Ti3VFe4 (P4/mmm), (110) surface, 6.1 Å film | DFT-PBEsol | density of states within about 0.2 eV of the Fermi level: 1.040 states/eV per atom | spin polarisation near the Fermi level: -26.47 % | largest spin moment on one atom: 0.724 μB
Hf3Se2 (I4/mmm), freestanding sheet, 2 layers | rVV10 | density of states within about 0.2 eV of the Fermi level: 0.319 states/eV per atom